At the r2SCAN level, NaMn2ScO6 (P21/m, #11) shows a density of 4.83 g/cm³ and a cohesive energy of 5.31 eV/atom. According to r2SCAN, grumiplucite (Bi2HgS4) (C2/m, #12) has a density of 6.75 g/cm³, an energy above competing phases of -15 meV/atom and a cohesive energy of 2.80 eV/atom. Experiment gives Bi2HgS4 (C2/m) a density of 7.02 g/cm³ (grumiplucite, calculated from X-ray cell). At the r²SCAN+U level, KSrCoF6 (P-1) shows a density of 4.18 g/cm³ and an energy above competing phases of 35 meV/atom. At the derived from diffusion Monte Carlo on cohesion (with LDA's fixed nodes, against r²SCAN+rVV10) level, CsK2Sb (Fm-3m) shows a lowering of the cohesive energy by diffusion Monte Carlo of 0.11 eV per atom. At the PBE level, SrY2Te4 (R-3m, #166) shows a calculated band gap of 1.3 eV. At the r2SCAN level, SrMg2Pt3 (P6/mmm) shows a density of 10.29 g/cm³, an energy above competing phases of 77 meV/atom, a cohesive energy of 4.54 eV/atom and a states at Fermi level of 0.41 per eV per atom. According to PBE0, HfI2Br (Amm2, #38) has a net moment of 0.0 μB per atom. According to r2SCAN, Au3TlIn8 (Pm-3m, #221) has a density of 9.38 g/cm³, a cohesive energy of 2.82 eV/atom and a states at Fermi level of 0.33 per eV per atom. At the r2SCAN level, Li4Ni3Cu2Ge3 (P3m1, #156) shows an energy of formation of -0.3 eV per atom. According to r2SCAN, Lu2Pd4TlBi (P4/mmm) has an energy of formation of -0.7 eV per atom. According to r²SCAN+rVV10, Ni2Mn3V3O12 (P1, #1) has a density of 5.34 g/cm³, an energy above competing phases of 38 meV/atom and a cohesive energy of 5.64 eV/atom. According to PBEsol, NbCoAs (Pnma) (compare: mixture) has a volume in PBEsol of 13.61 Å³ per atom, a formation energy in PBEsol of -0.608 eV per atom and a largest moment on an atom in PBEsol of 0.00 μB. At the HSE06 level, Ba2CdAs2 (Cmc21, #36) shows a calculated band gap of 1.1 eV. According to HSE06, Li47N11Te7 (Cm, #8) has a calculated least direct gap of 3.10 eV. At the r²SCAN+U level, K2Ag4Cr3O12 (Cmcm) shows a net moment of 0.0 μB per atom. According to r²SCAN+rVV10, Cs3P7 (Cm, #8) has a density of 3.00 g/cm³ and a cohesive energy of 3.22 eV/atom.